{"formula": "Zr2Rh2Ga", "sg": "Immm", "xc": "r2SCAN", "absorption cross section per particle volume (C_abs/V) for a small sphere immersed in water, 400 to 700 nm [μm²/μm³]": 14, "absorption cross section per particle volume (C_abs/V) for a small sphere immersed in water, 700 to 1350 nm [μm²/μm³]": 5.0}
{"formula": "ScHf₃Pt₄", "sg": "Pm", "xc": "r2SCAN", "absorption cross section per particle volume (C_abs/V) for a small sphere immersed in water, 400 to 700 nm [μm²/μm³]": 14, "absorption cross section per particle volume (C_abs/V) for a small sphere immersed in water, 700 to 1350 nm [μm²/μm³]": 6.8}
{"formula": "Zr₅Pd", "sg": "Cmmm", "xc": "r2SCAN", "absorption cross section per particle volume (C_abs/V) for a small sphere immersed in water, 400 to 700 nm [μm²/μm³]": 16, "absorption cross section per particle volume (C_abs/V) for a small sphere immersed in water, 700 to 1350 nm [μm²/μm³]": 4.0}
{"formula": "Pd5Zn6", "sg": "Immm", "xc": "r2SCAN", "absorption cross section per particle volume (C_abs/V) for a small sphere immersed in water, 400 to 700 nm [μm²/μm³]": 26, "absorption cross section per particle volume (C_abs/V) for a small sphere immersed in water, 700 to 1350 nm [μm²/μm³]": 4.0}
{"formula": "SrMgAg₄Zn₂", "sg": "R3̄m", "xc": "r2SCAN", "absorption cross section per particle volume (C_abs/V) for a small sphere immersed in water, 400 to 700 nm [μm²/μm³]": 27, "absorption cross section per particle volume (C_abs/V) for a small sphere immersed in water, 700 to 1350 nm [μm²/μm³]": 2.0}
{"formula": "Ti2Co6C", "sg": "Fm-3m", "xc": "r2SCAN", "absorption cross section per particle volume (C_abs/V) for a small sphere immersed in water, 400 to 700 nm [μm²/μm³]": 7.4, "absorption cross section per particle volume (C_abs/V) for a small sphere immersed in water, 700 to 1350 nm [μm²/μm³]": 2.2}
{"formula": "Sr₂Cu₂O₅", "sg": "Pbam", "xc": "r2SCAN", "absorption cross section per particle volume (C_abs/V) for a small sphere immersed in water, 400 to 700 nm [μm²/μm³]": 45, "absorption cross section per particle volume (C_abs/V) for a small sphere immersed in water, 700 to 1350 nm [μm²/μm³]": 9.2}
{"formula": "Sr6As3O2", "sg": "I4/mmm", "xc": "r2SCAN+rVV10", "absorption cross section per particle volume (C_abs/V) for a small sphere immersed in water, 400 to 700 nm [μm²/μm³]": 2.7, "absorption cross section per particle volume (C_abs/V) for a small sphere immersed in water, 700 to 1350 nm [μm²/μm³]": 8.3}